Relaxed structures from a DFT study of these cases:
- Mo(CO)6 adsorbed on a full inhibitor layer of octylphosphonic acid (bound by OctPO3H2 + OH* → PC8H18O3* + H2O; 4.1 per nm²) on amorphous SiO2 with 4.1 OH per nm²
- the reaction [C8H18O3P]* + Mo(CO)6 → [C8H18O3P]Mo(CO)5* + CO at a full inhibitor layer of octylphosphonic acid (bound by OctPO3H2 + OH* → PC8H18O3* + H2O; 4.1 per nm²) on amorphous SiO2 with 4.1 OH per nm²
- the reaction Mo(CO)6 → Mo(CO)5* + CO at a full inhibitor layer of octylphosphonic acid (bound by OctPO3H2 + OH* → PC8H18O3* + H2O; 4.1 per nm²) on amorphous SiO2 with 4.1 OH per nm²
- Mo(CO)6 adsorbed on a full inhibitor layer of octylphosphonic acid (bound by OctPO3H2 + OH* → PC8H18O3* + H2O; 4.1 per nm²), less one molecule per cell, on amorphous SiO2 with 4.1 OH per nm²
- the reaction [C8H18O3P]* + Mo(CO)6 → [C8H18O3P]Mo(CO)5* + CO at a full inhibitor layer of octylphosphonic acid (bound by OctPO3H2 + OH* → PC8H18O3* + H2O; 4.1 per nm²), less one molecule per cell, on amorphous SiO2 with 4.1 OH per nm²
- the reaction Mo(CO)6 → Mo(CO)5* + CO at a full inhibitor layer of octylphosphonic acid (bound by OctPO3H2 + OH* → PC8H18O3* + H2O; 4.1 per nm²), less one molecule per cell, on amorphous SiO2 with 4.1 OH per nm²

They can include metastable forms and reference structures, such as a clean host or a free molecule. Learned potentials proposed many of the starting structures, and made any amorphous part.

A slab (C40H97O70P5Si29), relaxed in r2SCAN+rVV10 with the first 34 atoms held:
241
Lattice="12.0481 0 0 -0.1842 12.0409 0 0 0 35" pbc="T T F"
H 6.495 8.504 6
H 1.397 2.37 6.221
H 5.891 4.253 6.189
H 11.44 11.547 6.236
O 0.269 11.591 6.618
O 0.771 2.226 6.933
O 8.161 3.645 7.092
H 10.633 4.226 7.212
Si 6.606 3.958 7.436
Si 6.571 8.685 7.449
Si 0.771 0.764 7.654
O 7.192 10.182 7.743
H 2.94 4.14 7.884
Si 9.444 3.98 8.027
O 5.941 2.668 8.147
O 7.549 7.546 8.092
O 5.076 8.57 8.086
O 2.237 0.405 8.21
O 6.488 5.182 8.481
O 9.145 0.083 8.704
O 11.695 0.874 8.784
O 9.067 5.368 8.81
O 3.884 10.753 8.875
O 9.703 2.679 8.951
Si 7.654 6.183 8.968
Si 7.948 10.878 9.001
Si 3.326 0.06 9.346
Si 10.2 1.178 9.301
Si 4.285 9.267 9.312
O 8.806 9.659 9.647
O 2.968 8.441 9.835
O 6.863 11.426 10.101
O 5.329 9.28 10.562
O 2.308 11.819 10.685
Si 2.994 4.291 9.326
O 2.95 5.884 9.478
O 4.47 1.17 9.666
Si 5.359 2.529 9.682
O 4.373 3.763 9.976
O 1.791 3.547 10.118
O 7.342 6.434 10.542
Si 2.83 7.026 10.582
O 10.28 1.074 10.906
O 6.472 2.656 10.888
Si 9.221 9.473 11.201
O 1.382 6.844 11.293
O 10.723 9.986 11.415
O 11.701 3.24 11.491
Si 1.269 3.299 11.634
O 4.133 7.017 11.564
O 8.994 3.176 11.743
O 9.001 7.978 11.743
Si 7.113 11.461 11.7
Si 10.408 2.367 11.887
Si 4.951 8.393 11.905
Si 7.66 7.086 11.988
Si 2.011 0.302 12.132
O 7.811 0.871 12.149
Si 7.568 2.468 12.081
O 8.262 10.419 12.082
O 1.957 1.932 12.214
O 0.32 11.837 12.306
O 6.399 8.007 12.501
O 1.625 4.588 12.571
Si 1.097 6.118 12.722
Si 11.444 10.6 12.719
O 5.863 11.078 12.66
O 3.902 9.205 12.841
O 7.921 6.059 13.193
O 11.605 6.148 13.267
O 0.265 9.353 13.262
O 2.734 11.604 13.268
O 10.655 1.868 13.386
O 7.28 2.832 13.667
O 1.857 7.137 13.752
O 10.389 11.231 13.788
Si 3.307 10.238 13.938
Si 1.078 8.455 14.332
Si 5.909 11.184 14.286
Si 10.374 0.68 14.44
O 4.088 4.611 14.443
O 6.23 0.687 14.62
H 3.177 4.376 14.744
Si 7.886 6.361 14.824
Si 11.062 6.576 14.758
O 9.527 6.95 14.804
O 7.199 10.305 14.818
O 8.832 0.911 14.904
Si 7.438 1.723 14.862
O 6.181 5.861 14.854
O 2.22 9.468 14.878
O 4.549 10.608 14.909
H 3.892 7.467 15.289
O -0.056 7.829 15.317
H 9.885 9.825 15.357
O 1.553 4.169 15.493
O 7.354 7.878 15.456
P 4.918 5.354 15.55
O 11.415 0.757 15.654
O 11.338 5.346 15.807
P 7.66 9.305 15.919
O 8.271 5.199 15.966
H 11.585 1.624 16.073
C 3.926 6.742 16.105
H 2.908 6.354 16.217
C 9.377 9.552 16.281
O 7.185 2.247 16.403
P 0.432 4.435 16.416
H 9.76 8.571 16.556
O 5.193 4.436 16.728
O 11.671 3.154 16.838
H 11.708 10.839 16.823
H 4.831 2.869 16.994
H 9.319 11.552 17.134
O 4.852 1.898 17.247
H 10.732 3.413 17.211
H 5.377 7.875 17.191
H 2.949 8.945 17.203
O 6.829 9.566 17.19
H 6.594 10.567 17.33
O 6.274 11.98 17.299
C 4.43 7.38 17.394
C 9.661 10.549 17.407
P 6.322 1.411 17.467
P 8.554 5.016 17.496
H 10.136 6.754 17.526
H 6.361 4.722 17.584
O 9.443 3.845 17.748
H 1.157 6.271 17.749
C 11.15 10.581 17.726
H 3.001 4.612 17.854
C 0.941 5.216 17.951
C 3.454 8.393 18.001
H 11.48 9.58 18.028
H 1.559 0.153 18.133
H 4.644 6.598 18.125
H 8.556 7.327 18.08
O 7.165 4.93 18.197
C 9.283 6.512 18.164
H 4.656 10.142 18.306
H 9.096 10.26 18.301
H 2.669 7.854 18.547
H 11.213 0.51 18.58
H 1.974 3.442 18.644
C 2.166 4.517 18.552
H 0.087 5.187 18.637
C 11.48 11.58 18.824
H 8.953 1.941 18.887
C 4.139 9.403 18.925
C 0.928 11.76 19.037
C 6.815 1.901 19.105
H 11.409 7.664 19.119
H 6.696 2.982 19.196
H 1.393 10.775 19.163
H 5.816 8.13 19.384
H 8.326 0.391 19.455
C 8.215 1.477 19.545
H 4.684 5.157 19.499
H 3.375 9.963 19.471
H 3.33 1.374 19.582
C 9.776 6.382 19.61
H 6.052 1.435 19.743
H 10.315 5.436 19.729
H 11.012 11.252 19.763
C 2.583 5.082 19.908
H 2.485 6.176 19.899
C 10.699 7.548 19.948
C 5.133 8.803 19.913
H 6.415 10.524 19.876
H 10.122 8.483 19.975
C 1.442 0.585 20.246
H 0.928 1.553 20.155
H 4.169 3.645 20.2
C 4.024 4.73 20.262
H 8.926 6.335 20.298
C 2.934 0.825 20.444
H 0.986 8.691 20.437
H 3.273 11.904 20.453
C 5.977 9.853 20.627
H 1.902 4.725 20.691
H 4.606 8.183 20.651
H 7.673 8.56 20.814
H 10.507 2.524 20.858
C 8.461 1.916 20.984
H 6.392 5.949 21.027
H 1.029 0.112 21.147
H 8.147 2.962 21.089
H 10.315 0.822 21.218
H 0.016 6.457 21.194
C 11.51 7.405 21.227
H 5.343 10.484 21.265
H 8.506 10.877 21.319
C 9.909 1.815 21.442
C 0.447 8.56 21.385
C 7.094 9.235 21.459
H -0.108 9.494 21.543
H 6.393 4.283 21.565
C 4.462 5.236 21.631
H 2.843 9.777 21.64
H 7.816 1.337 21.657
C 3.23 1.576 21.734
H 2.713 2.539 21.75
H 0.143 3.702 21.812
C 5.977 5.274 21.787
H 4.067 6.249 21.785
H 4.298 1.772 21.863
H 10.851 7.345 22.101
C 8.027 10.261 22.086
H 6.656 8.603 22.239
H 2.049 7.462 22.295
H 4.018 4.617 22.42
C 1.468 8.371 22.497
H 2.889 1.006 22.604
H 8.258 6.737 22.577
C 2.421 9.554 22.627
H 8.817 9.786 22.672
H 7.48 10.934 22.752
C 10.041 2.098 22.937
C 11.949 3.795 22.877
H 11.138 4.532 22.939
H 8.484 5.025 22.926
H 1.852 10.445 22.919
H 0.106 1.663 23.137
H 9.373 2.928 23.2
H 1.491 5.246 23.213
C 6.441 5.715 23.169
C 7.948 5.925 23.24
H 4.157 8.453 23.306
C 11.446 2.455 23.413
H 5.928 6.645 23.442
H 9.669 1.229 23.491
H 0.958 8.199 23.453
H 1.928 3.586 23.624
C 1.113 4.314 23.638
C 3.55 9.308 23.617
H 4.212 10.173 23.698
H 6.13 4.971 23.911
H 8.278 6.177 24.251
H 11.446 2.496 24.507
H 3.161 9.089 24.615
H 0.86 4.502 24.684

A slab (C40H97O70P5Si29), relaxed in r2SCAN+rVV10 with the first 34 atoms held:
241
Lattice="12.0481 0 0 -0.1842 12.0409 0 0 0 35" pbc="T T F"
H 6.495 8.504 6
H 1.397 2.37 6.221
H 5.891 4.253 6.189
H 11.44 11.547 6.236
O 0.269 11.591 6.618
O 0.771 2.226 6.933
O 8.161 3.645 7.092
H 10.633 4.226 7.212
Si 6.606 3.958 7.436
Si 6.571 8.685 7.449
Si 0.771 0.764 7.654
O 7.192 10.182 7.743
H 2.94 4.14 7.884
Si 9.444 3.98 8.027
O 5.941 2.668 8.147
O 7.549 7.546 8.092
O 5.076 8.57 8.086
O 2.237 0.405 8.21
O 6.488 5.182 8.481
O 9.145 0.083 8.704
O 11.695 0.874 8.784
O 9.067 5.368 8.81
O 3.884 10.753 8.875
O 9.703 2.679 8.951
Si 7.654 6.183 8.968
Si 7.948 10.878 9.001
Si 3.326 0.06 9.346
Si 10.2 1.178 9.301
Si 4.285 9.267 9.312
O 8.806 9.659 9.647
O 2.968 8.441 9.835
O 6.863 11.426 10.101
O 5.329 9.28 10.562
O 2.308 11.819 10.685
Si 3.001 4.29 9.324
O 2.972 5.883 9.47
O 4.472 1.167 9.665
Si 5.362 2.525 9.683
O 4.376 3.757 9.98
O 1.791 3.553 10.112
O 7.347 6.43 10.547
Si 2.83 7.023 10.573
O 10.281 1.081 10.91
O 6.476 2.646 10.888
Si 9.22 9.469 11.198
O 1.369 6.83 11.257
O 10.725 9.981 11.389
O 11.699 3.248 11.484
Si 1.268 3.304 11.627
O 4.123 7.019 11.569
O 9.005 7.976 11.742
Si 7.108 11.452 11.702
O 8.992 3.167 11.768
Si 10.414 2.369 11.898
Si 4.948 8.394 11.906
Si 7.664 7.086 11.994
Si 2.006 0.308 12.125
Si 7.563 2.455 12.09
O 8.252 10.403 12.081
O 7.813 0.859 12.155
O 1.954 1.938 12.209
O 0.316 11.84 12.284
O 6.394 7.999 12.503
O 1.628 4.593 12.562
Si 1.086 6.121 12.695
Si 11.428 10.613 12.692
O 5.853 11.07 12.657
O 3.901 9.21 12.844
O 7.949 6.082 13.212
O 11.601 6.145 13.255
O 0.223 9.367 13.28
O 2.717 11.606 13.264
O 10.691 1.89 13.404
O 7.251 2.815 13.672
O 1.845 7.16 13.702
O 10.348 11.267 13.709
Si 3.287 10.24 13.934
Si 1.064 8.458 14.317
Si 5.889 11.15 14.285
Si 10.38 0.682 14.428
O 4.161 4.58 14.423
O 6.257 0.641 14.639
H 3.244 4.347 14.709
Si 11.084 6.552 14.761
O 9.558 6.95 14.833
O 7.106 10.182 14.807
O 8.845 0.94 14.911
Si 7.43 1.714 14.871
O 6.22 5.891 14.869
Si 7.927 6.358 14.85
O 2.202 9.466 14.871
O 4.511 10.628 14.913
H 3.755 7.331 15.055
H 9.877 9.42 15.16
O -0.034 7.802 15.32
O 1.613 4.174 15.475
P 4.944 5.373 15.532
O 7.44 7.835 15.621
O 11.397 0.642 15.669
O 11.367 5.297 15.776
O 8.317 5.139 15.926
H 9.272 10.892 15.899
C 3.913 6.765 15.973
P 7.695 9.306 15.956
C 9.387 9.816 16.047
H 11.625 1.487 16.102
H 2.939 6.338 16.231
O 7.146 2.235 16.407
P 0.473 4.397 16.386
H 5.036 8.46 16.64
O 5.196 4.493 16.742
O 11.735 3.092 16.775
H 4.799 2.889 17.007
H 11.226 10.022 17.019
H 10.779 3.32 17.129
C 4.461 7.654 17.09
O 4.812 1.919 17.254
H 2.588 8.687 17.322
O 6.956 9.617 17.27
C 10.242 9.634 17.297
O 6.213 11.983 17.332
P 8.606 4.89 17.445
H 6.665 10.607 17.38
P 6.278 1.418 17.481
H 10.391 8.583 17.534
O 9.456 3.676 17.629
H 6.393 4.697 17.555
H 10.283 6.539 17.617
H 5.161 7.093 17.716
H 3.067 4.952 17.797
H 1.007 6.257 17.786
C 0.94 5.173 17.94
C 3.373 8.274 17.965
H 8.714 7.166 18.142
H 0.205 11.556 18.135
O 7.222 4.841 18.157
C 9.391 6.309 18.203
H 4.291 10.197 18.25
H 9.301 11.353 18.182
H 2.279 3.53 18.397
C 2.27 4.622 18.461
C 9.732 10.4 18.514
H 2.904 7.49 18.572
H 8.886 1.753 18.72
H 0.126 4.998 18.651
H 2.365 1.001 18.786
H 11.411 0.68 18.936
C 3.907 9.38 18.873
H 8.914 9.849 18.989
C 6.773 1.935 19.11
C 11.792 11.795 19.099
H 6.644 3.016 19.169
H 5.823 8.472 19.267
H 4.573 5.784 19.437
H 11.414 7.416 19.401
C 8.189 1.548 19.536
H 3.077 9.804 19.453
C 10.837 10.688 19.525
H 8.234 0.476 19.747
H 1.327 2.067 19.713
H 10.329 5.078 19.704
C 9.799 6.035 19.657
H 11.414 9.776 19.709
C 1.935 1.156 19.782
H 6.023 1.484 19.771
H 4.537 4.084 19.816
C 4.999 8.921 19.832
C 2.612 5.053 19.887
H 5.923 10.85 20.022
C 4.119 5.053 20.116
H 2.225 6.062 20.081
C 0.835 12.035 20.131
C 10.696 7.149 20.187
H 1.431 11.121 20.247
H 10.709 2.399 20.294
H 8.908 5.922 20.282
H 10.097 8.05 20.361
H 3.679 2.21 20.547
H 8.463 3.418 20.536
H 4.606 8.129 20.483
H 10.387 10.959 20.489
H 2.114 4.397 20.613
C 5.564 10.05 20.683
H 3.696 0.469 20.835
C 3.052 1.352 20.797
C 8.617 2.355 20.757
H 1.105 8.041 20.881
H 6.351 6.387 21.014
H 7.481 9.132 20.981
H 0.56 0.18 21.111
C 10.071 2.145 21.15
H -0.042 5.847 21.288
H 4.764 10.491 21.293
H 10.252 1.083 21.361
H 6.568 4.686 21.364
C 11.489 6.805 21.441
C 4.534 5.375 21.543
H 7.963 2.119 21.607
C 6.698 9.598 21.593
C 6.034 5.586 21.694
H 2.649 1.513 21.802
C 0.472 7.881 21.766
H 7.72 11.503 21.766
H 0.53 3.065 21.863
H 4.011 6.28 21.878
H -0.04 8.833 21.94
H 10.293 4.04 22.132
H 4.206 4.571 22.215
H 3.139 8.521 22.226
H 10.816 6.657 22.293
H 6.329 8.81 22.261
C 10.486 2.983 22.351
C 7.296 10.732 22.414
H 8.23 7.058 22.592
H 1.526 10.387 22.615
C 11.951 2.817 22.729
H 1.775 6.534 22.811
H 8.529 5.351 22.923
H 0.108 1.762 22.954
C 1.369 7.543 22.951
H 6.534 11.21 23.035
C 6.453 5.935 23.116
C 2.526 8.523 23.137
H 8.09 10.379 23.075
H 9.854 2.73 23.212
C 7.943 6.22 23.233
H 2.424 3.798 23.407
C 2.093 9.953 23.441
H 5.88 6.808 23.453
H 2.958 10.597 23.613
H 0.105 4.726 23.691
H 6.176 5.115 23.787
C 0.323 3.676 23.915
H 0.768 7.505 23.869
H 3.176 8.161 23.94
C 1.797 3.519 24.258
H 8.233 6.468 24.256
H 1.464 9.994 24.335
H 2.032 2.481 24.51
H 11.756 3.416 24.784
H 2.087 4.144 25.104

A slab (C40H97O70P5Si29), relaxed in r2SCAN+rVV10 with the first 34 atoms held:
241
Lattice="12.0481 0 0 -0.1842 12.0409 0 0 0 35" pbc="T T F"
H 6.495 8.504 6
H 1.397 2.37 6.221
H 5.891 4.253 6.189
H 11.44 11.547 6.236
O 0.269 11.591 6.618
O 0.771 2.226 6.933
O 8.161 3.645 7.092
H 10.633 4.226 7.212
Si 6.606 3.958 7.436
Si 6.571 8.685 7.449
Si 0.771 0.764 7.654
O 7.192 10.182 7.743
H 2.94 4.14 7.884
Si 9.444 3.98 8.027
O 5.941 2.668 8.147
O 7.549 7.546 8.092
O 5.076 8.57 8.086
O 2.237 0.405 8.21
O 6.488 5.182 8.481
O 9.145 0.083 8.704
O 11.695 0.874 8.784
O 9.067 5.368 8.81
O 3.884 10.753 8.875
O 9.703 2.679 8.951
Si 7.654 6.183 8.968
Si 7.948 10.878 9.001
Si 3.326 0.06 9.346
Si 10.2 1.178 9.301
Si 4.285 9.267 9.312
O 8.806 9.659 9.647
O 2.968 8.441 9.835
O 6.863 11.426 10.101
O 5.329 9.28 10.562
O 2.308 11.819 10.685
Si 2.99 4.286 9.328
O 2.941 5.878 9.484
O 4.472 1.169 9.666
Si 5.359 2.528 9.68
O 4.371 3.759 9.978
O 1.787 3.537 10.118
O 7.346 6.427 10.548
Si 2.832 7.027 10.583
O 10.282 1.067 10.907
O 6.484 2.655 10.874
Si 9.223 9.47 11.2
O 1.389 6.862 11.303
O 10.73 9.967 11.408
O 11.701 3.228 11.511
Si 1.269 3.296 11.638
O 4.138 7.015 11.559
O 9.003 7.975 11.736
Si 7.111 11.453 11.697
O 9.008 3.156 11.772
Si 10.419 2.341 11.911
Si 4.95 8.393 11.905
Si 7.663 7.088 11.994
Si 2.001 0.298 12.129
O 7.81 0.862 12.145
Si 7.569 2.458 12.074
O 8.258 10.411 12.08
O 1.954 1.928 12.218
O 0.312 11.826 12.302
O 6.396 8.004 12.506
O 1.626 4.595 12.559
O 5.849 11.077 12.644
Si 1.106 6.126 12.727
Si 11.447 10.579 12.715
O 3.901 9.203 12.845
O 7.945 6.09 13.219
O 11.611 6.182 13.26
O 0.283 9.342 13.26
O 2.717 11.596 13.266
O 10.688 1.826 13.407
O 7.243 2.818 13.65
O 1.873 7.128 13.77
O 10.373 11.195 13.771
Si 3.292 10.233 13.939
Si 1.093 8.45 14.34
Si 5.889 11.159 14.27
Si 10.363 0.632 14.445
O 4.073 4.803 14.487
O 6.229 0.652 14.634
Si 7.42 1.712 14.839
H 3.168 4.536 14.793
Si 11.077 6.597 14.757
O 9.553 7.011 14.825
O 7.123 10.197 14.777
O 8.815 0.898 14.879
O 6.239 5.891 14.91
Si 7.935 6.382 14.852
O 2.224 9.462 14.898
O 4.524 10.62 14.908
O -0.038 7.836 15.336
O 1.589 4.2 15.414
H 4.238 7.697 15.541
H 9.847 9.637 15.504
P 4.958 5.44 15.61
O 7.434 7.854 15.627
O 11.346 0.636 15.714
O 11.346 5.326 15.757
O 8.366 5.155 15.904
P 7.579 9.329 15.992
H 11.591 1.499 16.099
H 3.03 6.639 16.245
H 9.042 11.018 16.227
P 0.46 4.42 16.339
C 4.099 6.879 16.255
C 9.215 9.942 16.339
O 7.16 2.283 16.356
O 11.732 3.117 16.738
O 5.194 4.462 16.747
H 10.768 3.329 17.096
H 4.897 2.911 17.166
O 6.622 9.574 17.174
H 6.456 10.58 17.346
O 6.34 12.029 17.342
P 8.627 4.87 17.417
H 3.976 9.351 17.438
P 6.438 1.462 17.523
O 4.959 1.97 17.502
H 6.404 4.676 17.534
O 9.45 3.634 17.59
H 1.217 6.246 17.649
H 10.798 10.392 17.636
H 10.32 6.519 17.65
C 4.547 7.287 17.658
H 5.624 7.469 17.668
C 9.925 9.733 17.68
H 10.319 8.719 17.756
H 2.97 4.453 17.868
C 0.951 5.206 17.871
O 7.24 4.836 18.123
C 9.427 6.257 18.221
H 8.749 7.115 18.199
H 2.74 8.346 18.168
C 3.823 8.535 18.152
H 4.375 6.455 18.345
C 2.115 4.481 18.548
H 0.078 5.23 18.529
H 1.84 3.439 18.742
H 8.448 10.938 18.682
H 8.291 1.952 18.876
C 9.092 10.082 18.91
C 7.214 1.935 19.056
H 8.407 9.257 19.141
H 6.925 2.96 19.293
H 3.757 11.051 19.327
C 4.283 8.976 19.536
H 5.367 9.146 19.516
H 11.544 7.17 19.594
H 4.582 4.557 19.737
H 10.32 4.924 19.66
C 9.815 5.896 19.661
H 2.697 6.228 19.652
C 2.522 5.162 19.846
C 3.584 10.233 20.038
H 7.063 12.03 19.969
H 2.498 10.066 20.051
C 9.925 10.409 20.15
H 10.299 11.437 20.075
H 5.752 0.856 20.231
C 6.839 0.978 20.189
H 10.818 9.776 20.186
H 8.911 5.764 20.266
C 10.725 6.943 20.288
H 4.116 8.16 20.252
H 10.169 7.874 20.415
C 3.771 4.561 20.477
H 1.692 5.126 20.561
H 3.587 3.509 20.733
H 8.943 2.772 20.931
H 3.619 0.669 21.196
H 9.428 1.105 21.167
H 4.373 6.377 21.428
H 1.186 7.449 21.386
C 9.121 10.235 21.434
C 4.043 10.66 21.426
H 5.127 10.836 21.412
H 8.211 10.844 21.377
C 7.339 1.466 21.548
H 11.719 5.494 21.514
H 8.77 9.196 21.498
H 11.616 1.648 21.611
C 8.8 1.9 21.582
H 6.262 4.678 21.582
C 11.315 6.507 21.62
C 4.218 5.331 21.712
H 6.719 2.306 21.878
C 3.336 11.91 21.94
H 1.043 3.65 21.973
H 2.262 11.706 22.019
C 0.375 7.42 22.127
H 3.881 9.838 22.136
H -0.002 8.445 22.203
H 7.187 0.668 22.284
H 1.898 2.148 22.306
H 7.404 6.83 22.32
H 10.611 3.817 22.412
C 5.485 4.781 22.352
H 10.52 6.435 22.374
H 3.41 5.333 22.455
H 5.836 7.602 22.549
C 11.795 2.04 22.618
C 1.075 2.783 22.636
H 10.244 11.617 22.636
H 5.28 3.769 22.722
C 9.878 10.588 22.704
H 10.771 9.957 22.79
C 9.256 2.263 22.992
C 10.63 2.926 23.048
C 6.59 6.98 23.036
H 5.113 0.62 23.203
H 2.923 7.747 23.216
C 4.06 0.343 23.283
H 11.854 1.168 23.28
H 8.518 2.948 23.426
H 1.233 5.91 23.378
H 1.477 9.781 23.378
C 6.023 5.64 23.494
C 0.936 6.962 23.467
H 9.244 1.367 23.625
H 1.31 3.148 23.64
H 3.516 1.211 23.66
H 6.987 7.55 23.877
H 8.147 11.071 23.88
H 6.805 5.086 24.022
C 2.122 7.782 23.964
H 8.662 9.404 24.02
C 9.035 10.433 23.963
H 3.8 11.594 24.033
H 10.821 3.286 24.066
H 5.222 5.808 24.223
H 0.138 6.988 24.22
C 1.772 9.232 24.275
H 2.619 9.757 24.715
H 2.529 7.311 24.865
H 0.942 9.287 24.985
C 9.801 10.776 25.232
H 10.174 11.803 25.2
H 10.665 10.119 25.353
H 9.178 10.675 26.122
